{"formula": "Ta₂NbN₃", "case": "(101̄0)-oriented film, thickness: approx. 9 Å, indexing: ordered cell", "xc": "DFT (LDA)", "average DOS within approximately ±0.2 eV of the Fermi level [states/eV per atom]": 0.520}
{"formula": "Rh₂Sn", "sg": "Pnma, #62", "case": "(010) surface, 4.2 Å slab", "xc": "DFT (r2SCAN)", "average DOS within approximately ±0.2 eV of the Fermi level [states/eV per atom]": 0.932}
{"formula": "NiCuAl", "sg": "Cm, #8", "case": "(010) surface, 5.5 Å slab", "xc": "DFT (r2SCAN)", "average DOS within approximately ±0.2 eV of the Fermi level [states/eV per atom]": 0.495}
{"formula": "ZrTiSi4", "sg": "F222", "case": "(110) surface, 8.5 Å film", "xc": "DFT (PBE)", "average DOS within approximately ±0.2 eV of the Fermi level [states/eV per atom]": 0.606}
{"formula": "PdNiB", "sg": "Pmn2₁, #31", "case": "(100) surface, 7.7 Å slab", "xc": "DFT (LDA)", "average DOS within approximately ±0.2 eV of the Fermi level [states/eV per atom]": 0.519}
{"formula": "FeS (iron monosulfide)", "sg": "Pnma, #62", "case": "(001) surface, 5.6 Å slab", "xc": "optB86b-vdW", "remark": "doubtful", "average DOS within approximately ±0.2 eV of the Fermi level [states/eV per atom]": 0.511}
{"formula": "Sn₂Si₂Ge₃C", "sg": "Cm, #8", "case": "(010) surface, 9.7 Å slab", "xc": "DFT (PBE)", "average DOS within approximately ±0.2 eV of the Fermi level [states/eV per atom]": 0.326}
{"formula": "ZrTe2", "sg": "P-3m1", "case": "sheet, 1 layer", "xc": "LDA+SOC", "average DOS within approximately ±0.2 eV of the Fermi level [states/eV per atom]": 0.366}
{"formula": "1T-rhodium ditelluride", "case": "(112̄0) surface, 9.8 Å slab", "xc": "DFT (r2SCAN)", "average DOS within approximately ±0.2 eV of the Fermi level [states/eV per atom]": 0.605}
{"formula": "ordered Sn₀.₄Ge₀.₆", "sg": "C2/m, #12", "xc": "vdW-DF-C09", "remark": "doubtful", "average DOS within approximately ±0.2 eV of the Fermi level [states/eV per atom]": 0.063}
{"formula": "rock-salt LaSb", "sg": "Fm-3m", "case": "(001) surface, 9.8 Å film", "xc": "rev-vdW-DF2", "remark": "doubtful", "average DOS within approximately ±0.2 eV of the Fermi level [states/eV per atom]": 0.117}
{"formula": "WMoGeSi₃", "sg": "P4mm, #99", "case": "(110) surface, 9.1 Å slab", "xc": "PW91", "average DOS within approximately ±0.2 eV of the Fermi level [states/eV per atom]": 0.476}
{"formula": "SiAl₂", "sg": "P3̄m1, #164", "case": "(101̄0) surface, 22.2 Å slab", "xc": "LDA (VWN)", "average DOS within approximately ±0.2 eV of the Fermi level [states/eV per atom]": 0.399}
{"formula": "LuVS₆", "sg": "Pm, #6", "case": "two-dimensional crystal, 2-layer", "xc": "PBE+D3(BJ)", "average DOS within approximately ±0.2 eV of the Fermi level [states/eV per atom]": 0.287}
{"formula": "Ni₃CuSn₂", "sg": "P6̄m2, #187", "xc": "DFT (r2SCAN)", "average DOS within approximately ±0.2 eV of the Fermi level [states/eV per atom]": 0.455}
{"formula": "hexagonal Ti₃Sn", "case": "(0001) surface, 4.8 Å slab", "xc": "DFT (PBE)", "average DOS within approximately ±0.2 eV of the Fermi level [states/eV per atom]": 2.054}
{"formula": "AuCuSnBi", "sg": "P3m1", "case": "(11-20) surface, 4.4 Å film", "xc": "DFT (r2SCAN)", "average DOS within approximately ±0.2 eV of the Fermi level [states/eV per atom]": 0.328}
{"formula": "Ta₄V", "sg": "Fmmm, #69", "case": "(010) surface, 4.6 Å slab", "xc": "DFT (PBE)", "average DOS within approximately ±0.2 eV of the Fermi level [states/eV per atom]": 1.386}
{"formula": "NaBi", "case": "(110)-oriented film, ~12 Å slab cut parallel to the {100} planes of the cubic parent structure", "xc": "DFT (LDA)", "remark": "doubtful", "average DOS within approximately ±0.2 eV of the Fermi level [states/eV per atom]": 0.637}
{"formula": "MoRuP", "sg": "P-62m", "xc": "r2SCAN+rVV10", "average DOS within approximately ±0.2 eV of the Fermi level [states/eV per atom]": 0.936}
{"formula": "epsilon-Cu₃Sn", "sg": "Pmmn, #59", "xc": "r2SCAN+rVV10", "average DOS within approximately ±0.2 eV of the Fermi level [states/eV per atom]": 0.257}
{"formula": "HfPtSe₂Te₂", "sg": "Pm, #6", "xc": "PBE+D3(BJ)", "average DOS within approximately ±0.2 eV of the Fermi level [states/eV per atom]": 0.163}
{"formula": "NiSi (nickel monosilicide)", "case": "(001)-oriented film, thickness ≈ 9 Å", "xc": "DFT (r2SCAN)", "average DOS within approximately ±0.2 eV of the Fermi level [states/eV per atom]": 0.302}
{"formula": "ZrSeTe", "sg": "P3m1, #156", "xc": "DFT (LDA)", "average DOS within approximately ±0.2 eV of the Fermi level [states/eV per atom]": 0.242, "mean Fermi velocity ⟨vF⟩ [10⁵ m/s]": 4.201}